First-principles data

Within r2SCAN meta-GGA, an O atom (bonded to 3 Ga; 2.57 Å from the defect) at an O vacancy holding two H (charge 0; as two H on metals; the missing O was bonded to 1 In, 1 Ga and 1 Zn; nearest metals Ga at 1.8 Å, Zn at 2.2 Å, In at 2.3 Å, Zn at 2.8 Å and Ga at 3.6 Å) in glassy InGaZnO4 (remark: not checked against measurements; a learned potential made the glass; includes a lasting rearrangement of the glass; with the core hole its sign may differ) is found to have an initial-state O 1s binding-energy shift (relative to its element's mean in the defect-free film) of 0.46 eV and an initial-state O 1s binding-energy shift (relative to the same atom without the defect) of -0.28 eV.
Within r2SCAN meta-GGA, an O atom (bonded to 2 In and 1 Zn; 2.87 Å from the defect) at an O vacancy holding two H (charge +2; as one H on metal and a hydroxyl; the missing O was bonded to 3 In; nearest metals In at 2.0 Å, In at 2.3 Å, In at 2.6 Å, In at 2.9 Å and In at 3.3 Å) in amorphous In-Ga-Zn-O (In:Ga:Zn = 5:1:6) (remark: not checked against measurements; a learned potential made the glass; without the cell's charged background, about 0.2 eV higher per unit of positive charge; with the core hole its sign may differ) is found to have an initial-state O 1s binding-energy shift (relative to its element's mean in the defect-free film) of 0.00 eV and an initial-state O 1s binding-energy shift (relative to the same atom without the defect) of 0.12 eV.
Within r2SCAN meta-GGA, an O atom (bonded to 1 Ga and 3 Zn; 2.74 Å from the defect) at an O vacancy holding one H (charge +1; as H on metal; the missing O was bonded to 1 In and 2 Zn; nearest metals Zn at 1.8 Å, In at 2.0 Å, Zn at 2.8 Å, Zn at 2.9 Å and Zn at 3.0 Å) in amorphous In-Ga-Zn oxide (In:Ga:Zn = 1:1:2) (remark: not checked against measurements; a learned potential made the glass; without the cell's charged background, about 0.2 eV higher per unit of positive charge; with the core hole its sign may differ) is found to have an initial-state O 1s binding-energy shift (relative to its element's mean in the defect-free film) of 0.56 eV and an initial-state O 1s binding-energy shift (relative to the same atom without the defect) of 0.20 eV.
An O atom (bonded to 1 In and 3 Zn; 2.87 Å from the defect) at interstitial H (charge +1; as a hydroxyl; nearest metals Ga at 2.4 Å, Zn at 2.6 Å, Zn at 2.7 Å, Zn at 2.8 Å and Ga at 3.2 Å) in amorphous In-Ga-Zn-O (In:Ga:Zn = 1:3:6) was studied in r2SCAN meta-GGA (remark: not checked against measurements; a learned potential made the glass; without the cell's charged background, about 0.2 eV higher per unit of positive charge; with the core hole its sign may differ), where its initial-state O 1s binding-energy shift (relative to its element's mean in the defect-free film) equals 0.16 eV and its initial-state O 1s binding-energy shift (relative to the same atom without the defect) equals -0.03 eV.